Calculated properties

Compound, System, Functional, Remark, Result
"α-quartz SiO2(10-10) with 7.6 vicinal silanols per nm², after replacing 5.3 OH per nm² by Cl", 1.31 nm² cell, r2SCAN+rVV10, -, "avg. Bader partial charge, added Cl on 1 Si -0.77 e; mean Cl-Si bond length for added Cl bonded to 1 Si 2.028 Å"
chlorinated HfO2(-111) (monoclinic) with 2.3 terminal Cl and 6.9 bridging Cl per square nanometre, "recoil ejection of O from the surface, kick 25° from the outward normal at a random open azimuth to the O atom, which has 3 O-Hf bonds to the surface and lies 2.20 Å below the highest atom, 1.31 nm² cell at 0 K", HSE06 on r2SCAN geometries, not checked against measurements, "unrelaxed binding energy of O (cost of removal as a neutral atom, all atoms fixed) 8.88 eV"